a-La2Si2O7, reaction La-O + H2 → La-H + H-O of one molecule with one La-O bond, at one 2.64 Å bond picked as typical, with the attacked La bonded to 8 O, and the leaving O to 1 Si and 3 La at angles of 94°, 98° and 113° to the bond by transition-state theory on r2SCAN+rVV10 (remark: not checked against measurements; a learned potential made the glass; other bonds change too; the attacked bond doesn't fully break; no tunnelling or back reaction) => log₁₀ A (pre-exponential factor A in s⁻¹, with zero-point correction, 25 °C) 12.1, log₁₀ A (pre-exponential factor A in s⁻¹, with zero-point correction, 400 °C) 12.3, log₁₀ A (pre-exponential factor A in s⁻¹, with zero-point correction, 900 °C) 12.2
a-Na2Si2O5, reaction Na-O + H2 → Na-H + H-O of one molecule with one Na-O bond, at one 2.23 Å bond picked as typical, with the attacked Na bonded to 5 O, and the leaving O to 1 Si and 3 Na at angles of 97°, 97° and 134° to the bond by transition-state theory on r2SCAN+rVV10 (remark: not checked against measurements; a learned potential made the glass; other bonds change too; the attacked bond doesn't fully break; no tunnelling or back reaction) => log₁₀ A (pre-exponential factor A in s⁻¹, with zero-point correction, 25 °C) 12.4, log₁₀ A (pre-exponential factor A in s⁻¹, with zero-point correction, 400 °C) 12.4, log₁₀ A (pre-exponential factor A in s⁻¹, with zero-point correction, 900 °C) 12.4
H-free amorphous silicon oxycarbide with 9 at.% C (Si42C10O64 model), reaction Si-O + H2S → Si-SH + H-O of one molecule with one Si-O bond, at one 1.66 Å bond picked as typical, with the attacked Si bonded to 3 O and 1 C, and the leaving O to 2 Si at an angle of 129° to the bond by transition-state theory on r2SCAN+rVV10 (remark: not checked against measurements; the glass is a bond-switching model; rough, as the saddle's unstable mode wasn't resolved; a higher saddle may lie on the way; no tunnelling or back reaction) => log₁₀ A (pre-exponential factor A in s⁻¹, with zero-point correction, 900 °C) 10.0
a-TeO2, reaction Te-O + NH3 → Te-NH2 + H-O of one molecule with one Te-O bond, at one 1.99 Å bond picked as typical, with the attacked Te bonded to 4 O, and the leaving O to 2 Te at an angle of 123° to the bond by transition-state theory on r2SCAN+rVV10 (remark: not checked against measurements; a learned potential made the glass; other bonds change too; includes the molecule's move from another atom, where it may react more easily; the attacked bond doesn't fully break; no tunnelling or back reaction) => log₁₀ A (pre-exponential factor A in s⁻¹, with zero-point correction, 25 °C) 14.9, base-10 logarithm of the unimolecular rate constant in s⁻¹ for reaction of the pre-reactive complex at 400 °C 1.9, log₁₀ A (pre-exponential factor A in s⁻¹, with zero-point correction, 400 °C) 13.8, base-10 logarithm of the unimolecular rate constant in s⁻¹ for reaction of the pre-reactive complex at 900 °C 6.6, log₁₀ A (pre-exponential factor A in s⁻¹, with zero-point correction, 900 °C) 13.4
non-crystalline SiC hydrogenated to 42 at.% H (cell formula Si40C44H60), reaction Si-C + H2S → Si-SH + H-C of one molecule with one Si-C bond, at one 1.88 Å bond picked as typical, with the attacked Si bonded to 4 C, and the leaving C to 2 H and 2 Si at angles of 107°, 108° and 111° to the bond by transition-state theory on r2SCAN+rVV10 (remark: not checked against measurements; the glass is a bond-switching model; no tunnelling or back reaction) => log₁₀ A (pre-exponential factor A in s⁻¹, with zero-point correction, 900 °C) 11.7
amorphous La2Hf2O7, reaction La-O + NH3 → La-NH2 + H-O of one molecule with one La-O bond, at one 2.55 Å bond picked as typical, with the attacked La bonded to 8 O, and the leaving O to 1 Hf and 3 La at angles of 101°, 111° and 115° to the bond by transition-state theory on r2SCAN+rVV10 (remark: not checked against measurements; a learned potential made the glass; other bonds change too; the attacked bond doesn't fully break; a higher saddle may lie on the way; no tunnelling or back reaction) => log₁₀ A (pre-exponential factor A in s⁻¹, with zero-point correction, 25 °C) 14.7, log₁₀ A (pre-exponential factor A in s⁻¹, with zero-point correction, 400 °C) 13.8, log₁₀ A (pre-exponential factor A in s⁻¹, with zero-point correction, 900 °C) 13.6